First-principles data

Compound & Space group & System & Functional & Remark & Result \\
\hline
ligand loss from adsorbed Al(CH$_{3}$CH(CH$_{2}$)CH$_{3}$) yielding one Al adatom and adsorbed CH$_{3}$CH(CH$_{2}$)CH$_{3}$ on Al-terminated Al$_{3}$Ta(110) & - & - & optB88-vdW//rev-vdW-DF2 & this method puts whole depositions too far uphill & reaction energy for separately adsorbed reactants and products -0.08 eV \\
Ge–H bond scission by OH⁻(aq) in the SiGe model cluster GeH(SiH$_{3}$)$_{2}$–H & - & 1 M etchant, +3 explicit H2O, direct reaction, no adduct formed & ωB97M-V/SMD//B3LYP-D4 & this method missed its lab check; ωB97M-V's barriers for Ge and SiGe are far above those from measured etch rates & effective activation Gibbs energy at 25 °C (maximum rise above the lowest preceding minimum, reactants included) 125.5 kJ mol⁻¹; decadic logarithm of the Eyring–Polanyi rate per bond in s⁻¹ at 25 °C with etchant at 1 mol dm⁻³ -9.2; log_10 of the per-bond second-order Eyring rate constant (M⁻¹ s⁻¹) at 25 °C in the dilute limit -9.2 \\
polar orthorhombic (Pca21) ZrO2 with Ti on 12.5% of the cation sites & - & stress-free, one quasi-random Zr28Ti4O64 cell, uniform polarization reversal with oxygen crossing the cation planes, through Pbcm & DFT-PBEsol & the same calculation in r2SCAN+rVV10 missed its lab check; real films switch at far lower fields & intrinsic coercive field from the maximum slope of the switching path, forward 12.3 MV/cm; E$_{c}$ (intrinsic, max. path slope, backward) 12.2 MV/cm \\
HF$_{2}$⁻-mediated Si–O bond breaking with NH$_{4}$⁺ participation in the SiO$_{2}$ model compound Si(OSiH$_{3}$)$_{3}$-OH in water & - & 3 additional explicit water molecules, 1 M preassociated etchant, associative pathway & ωB97M-V/SMD//B3LYP-D4 & this method missed its lab check & electronic energy of the entrance-channel complex relative to the separated-reactant asymptote -43.5 kJ mol⁻¹; relative electronic energy of TS1 (Si–F bond forming, separated reactants = 0) -22.5 kJ mol⁻¹; electronic energy of INT1 (adduct) relative to the isolated reactants -44.8 kJ mol⁻¹; electronic energy change from the isolated reactants to transition state 2 (hydrogen transfer) -33.6 kJ mol⁻¹; electronic energy of the adduct intermediate IM2 with respect to the separated reactants -48.4 kJ mol⁻¹; relative electronic energy of TS3 (Si-O scission, separated reactants set to zero) -28.9 kJ mol⁻¹ \\
gaseous SbCl2Br⁻ & - & doublet, anion of: bromodichloroantimony & ωB97X-D3(BJ) & - & most positive spin population of an individual chlorine atom from Hirshfeld analysis 0.07; Br Hirshfeld spin population 0.05 \\
reaction Mo((CH3)3CN)2(N(CH3)2)2(g) + 2 NH3(g) → Mo(s) + 3 HN(CH3)2(g) + 3 CH3NCH2(g) & - & - & ωB97M-V with measured sublimation enthalpies & this method missed its lab check & heat of reaction at 298 K (ΔH) 3.00 eV \\
the reaction Zn(Me-amd)(C2H5)* → Zn(C2H5)* + Me-amd* on Ir(111) & - & Me-amd: N,N'-dimethylacetamidinate & RPBE//rev-vdW-DF2 & no saddle was found on the path; the top lies below the separated reactants or products & energy barrier of the proposed pathway from the adsorbed reactant -0.07 eV; maximum energy along the proposed reaction path, relative to the gas-phase reactant -0.65 eV \\
slab of Si(111) whose top-layer atoms are each capped with one H & - & etch step (*Si)3Si• + SF4(g) → (*Si)3SiF + SF3(g) (the dangling bond taking F from SF4), cell area 1.15 nm² & rev-vdW-DF2//r²SCAN+rVV10 & not checked against measurements & adsorption energy ΔE$_{ads}$ of the unreacted species (more negative = more strongly bound) -0.55 eV; reaction energy from separated reactants to adsorbed products -1.96 eV \\
gaseous In(dmae) & - & dmae: 2-dimethylaminoethoxo & PBE0-D3(BJ) & - & total dipole moment 3.86 D; HOMO eigenvalue -5.87 eV; computed energy difference between the LUMO and the HOMO 4.90 eV; zero-point energy (ZPE) 376.9 kJ mol⁻¹; standard molar entropy at 298 K 394 J/(mol K); strongest IR band position (harmonic) 2991 cm-1 \\
clean C54 TiSi$_{2}$(001) surface & - & surface Si atom (bonded to 2 Si and 4 Ti, and to Pt of the adsorbate; level with the adsorbate-free surface's top heavy atom; one of 2 alike) beside reacted Pt(MeCp)Me3 (split into C3H9Pt (on Si and Ti) and C6H7 (on Ti)), coverage 0.64 × 10¹⁴ cm⁻² & r²SCAN ΔSCF on r²SCAN+rVV10 geometries & its lab check passed, but had no case like this; the thin slab distorts; the surface is metastable, as it has a lower form; other products may be lower & Si 2p3/2 core-level binding energy relative to E$_{F}$ (calibrated against one experimental peak) 99.27 eV; Si 2p3/2 CLS relative to the substrate component 0.30 eV; initial-state Si 2p3/2 chemical shift referenced to the substrate signal 0.39 eV; final-state contribution to the Si 2p3/2 core-level shift relative to the substrate peak -0.09 eV \\
disordered RuO$_{2}$ adlayer on Ru(0001) with surface OH coverage of 3.8 per nm² (model of native RuOx on Ru) & - & reaction MoCl5 → MoCl4* + Cl* at a full inhibitor layer of bis(dimethylamino)dimethylsilane (bound by SiMe2(NMe2)2 + H* → SiC4H12N* + C2H7N; 1.9 per nm²), surface cell area 1.57 nm² & optB88-vdW//r²SCAN+rVV10 & not checked against measurements; its electronic state is in doubt; one patch of a glass that a learned potential made; other bonds change too & energy change of reaction from isolated reactants to adsorbed products -1.78 eV \\
AbA/BaB/AcA/BaB/AbA-stacked 5-layer WSe$_{2}$ & - & anion positions in capital letters, lowest atomic plane first & HSE06 on r²SCAN+rVV10 geometries & not checked against measurements & atom-averaged electrostatic potential of layer 2 minus that of layer 1 (counting from the bottom) 7.1 mV; atom-averaged electrostatic potential of layer 3 minus that of layer 2 (counting from the bottom) -43.8 mV; atom-averaged electrostatic potential of layer 4 minus that of layer 3 (counting from the bottom) 43.8 mV; atom-averaged electrostatic potential of layer 5 minus that of layer 4 (counting from the bottom) -7.1 mV \\
dissociation of an isolated InCl$_{3}$ molecule into InCl$_{2}$ and Cl⁻ upon capture of a free electron & - & - & PBE0-D3(BJ)//ωB97X-D3(BJ) & not checked against measurements & reaction threshold energy from thermochemistry at 0 K 0.07 eV \\
single Ne atom on a freestanding 1H-WS$_{2}$ monolayer with one S vacancy in the top surface & - & TS geometry for crossing the membrane & r²SCAN+rVV10 & - & height above the sheet's mid-plane -0.61 Å; in-plane radial distance r from the defect center 1.82 angstrom; Ne Bader charge -0.13 e; minimum guest-to-sheet neon–tungsten distance r$_{min}$ 2.17 angstrom; pore expansion (mean in-plane displacement of the nearest atoms away from the guest) 0.30 angstrom; largest sheet-atom displacement 0.34 angstrom \\
gaseous NHF & - & name: fluorohydridonitrogen & binary-encounter-Bethe (BEB) theory on Hartree-Fock orbitals with an ωB97M-V threshold & not checked against measurements & σ$_{max}$ (total electron-impact ionization) 2.99 Å²; electron kinetic energy at the ionisation cross-section peak (E$_{peak}$) 108 eV \\
wurtzite zinc oxide & - & N–N defect pair (NO–NO), charge -1, spin 1/2, about Cs symmetry, nucleus: Zn with 2 N at 1.95 to 1.96 Å and 2 O at 2.01 Å, 1.95 Å from the atom with the most spin & PBEsol on HSE06 geometries & the isotropic part lacks core polarization & a$_{iso}$(⁶⁷Zn) -42.3 MHz; axial component (A∥ − A$_{iso}$)/2 of the ⁶⁷Zn hyperfine tensor 9.52 MHz \\
wurtzite GaN with La on 16.7% of the cation sites & - & (0001) film at +3% biaxial strain, one quasi-random Ga40La8N48 cell, single domain & DFT (r2SCAN) & not checked against measurements & stiffness matrix element C11 222 GPa; stiffness matrix element C12 89 GPa; stiffness matrix element C13 87 GPa; stiffness matrix element C33 258 GPa; stiffness matrix element C44 72 GPa \\
Al(CH$_{3}$)F$_{2}$* → AlF$_{2}$* + CH$_{3}$* on Al/Ir-terminated IrAl(110) & - & - & rev-vdW-DF2 & this method puts whole depositions too far uphill & reaction energy for separately adsorbed reactants and products -0.10 eV \\
reaction Ni(Me-amd)* → Ni* + Me-amd* on Al/Ni-terminated NiAl(110) & - & Me-amd: N,N'-dimethylacetamidinate & optB88-vdW//rev-vdW-DF2 & this method puts whole depositions too far uphill & reaction energy for separately adsorbed reactants and products 0.21 eV \\
gaseous TeO2Cl & - & name: chlorodioxotellurium & ωB97X-D3(BJ) & - & vibrational zero-point energy 0.148 eV \\
monoclinic IGZO & #10 & migration of the N interstitial, with its cations ordered, path: the lowest for long-range travel along one line, charge +3 & DFT (r2SCAN) & not checked against measurements & migration barrier 0.98 eV \\
the gas-phase dissociative ionization e⁻ + SOF4 → SOF3 + F⁺ + 2 e⁻ & - & - & B2GP-PLYP-D3(BJ)//ωB97X-D3(BJ) & not checked against measurements & reaction threshold energy from thermochemistry at 0 K 20.94 eV \\
amorphous Ga-Zn-O with Ga:Zn = 1:2 & - & O atom (bonded to 2 Ga and 1 Zn; 2.01 Å from the defect) at interstitial H (charge +1; as a hydroxyl; nearest metals Zn at 2.3 Å, Ga at 2.4 Å, Ga at 2.8 Å, Zn at 3.0 Å and Zn at 3.1 Å) & DFT (r2SCAN) & such values missed their lab check; a learned potential made the glass; includes a lasting rearrangement of the glass & ¹⁷O C_Q 3.82 MHz; EFG tensor asymmetry 0.22 \\
InP(100)-(2×2), ending in P dimers with one H each & - & surface In atom (bonded to 4 P; 1.6 Å below the surface's top heavy atom; one of 8 alike) & r²SCAN+rVV10 & - & d$_{min}$(In–P) 2.54 angstrom; largest bond length d(In–P) 2.64 angstrom \\